Simulation summary

ordered Hf0.5Zr0.5O2 (Pc), Sc atom occupying a Hf lattice site next to a F atom occupying an O lattice site (Sc_Hf–F_O), polar orthorhombic phase, Hf and Zr in alternate (001) planes, charge -1, spin 1/2, on the O site with 2 Hf and 1 Zr at a mean 2.11 Å, about C1 symmetry, nucleus: Zr with 7 O at 2.02 to 2.30 Å, 3.52 Å from the atom with the most spin | DD-PBE0 on HSE06 geometries | Voronoi atomic spin population ρ: 0.006 electrons
monoclinic HfO2 (P2_1/c), Ta atom occupying a Hf lattice site next to a Mg atom occupying a Hf lattice site (Ta_Hf–Mg_Hf), charge 0, spin 1/2, about C1 symmetry, nucleus: Hf with 7 O at 2.04 to 2.23 Å, 2.23 Å from the atom with the most spin | r2SCAN on HSE06 geometries (remark: this charge is never the stable one) | Voronoi atomic spin population ρ: -0.012 electrons
diamond cubic Si (Fd-3m), Bi on Si's site next to Te on Si's site, charge 0, spin 1/2, about C3v symmetry, nucleus: Bi with 3 Si at 2.62 to 2.63 Å and 1 Te at 3.21 Å, part of the defect, 3.99 Å from the atom with the most spin | PBEsol on HSE06 geometries (remark: probably depends on the cell's size) | Voronoi atomic spin population ρ: 0.009 electrons
4H-SiC (P6_3mc), C vacancy next to a vanadium atom occupying a Si lattice site, 4H polytype, charge +2, spin 1/2, on the hexagonal site of C and the quasi-cubic site of Si, about Cs symmetry, nucleus: V with 3 C at 1.93 to 2.06 Å, part of the defect and with the most spin | PBEsol on HSE06 geometries | Voronoi atomic spin population ρ: 0.839 electrons
alpha-quartz SiO2 (P3_221), Os atom occupying a Si lattice site (Os_Si), charge +2, spin 1, about C2 symmetry, nucleus: Os with 4 O at 1.77 to 1.78 Å, part of the defect and with the most spin | PBEsol on HSE06 geometries (remark: the ground state is unsure) | Voronoi atomic spin population ρ: 1.034 electrons
monoclinic ZrO2, Mg atom occupying a Zr lattice site next to a C atom occupying an O lattice site (Mg_Zr–C_O), charge 0, spin 1, on the O site with 3 Zr at a mean 2.09 Å, about C1 symmetry, nucleus: O with 3 Zr at 2.03 to 2.13 Å, 2.76 Å from the atom with the most spin | r2SCAN on HSE06 geometries | Voronoi atomic spin population ρ: 0.038 electrons
corundum (Al2O3), Y atom occupying an Al lattice site next to an Y atom occupying an Al lattice site (Y_Al–Y_Al), charge +2, spin 1, about C1 symmetry, nucleus: Y with 9 O at 2.04 to 2.91 Å, part of the defect, 6.14 Å from the atom with the most spin | HSE06 hybrid DFT | Voronoi atomic spin population ρ: -0.005 electrons | s-orbital spin population in the atom's PAW sphere: -0.002 electrons | integrated d spin density inside the atomic PAW sphere: -0.008 electrons | Nf↑ − Nf↓ in the atom's PAW sphere: 0.001 electrons
rutile SnO2, Hg atom occupying a Sn lattice site (Hg_Sn), charge +1, spin 1/2, about C2h symmetry, nucleus: Sn with 6 O at 2.03 to 2.09 Å, 2.03 Å from the atom with the most spin, mean of 2 alike | DD-PBE0 on HSE06 geometries | Voronoi atomic spin population ρ: -0.002 electrons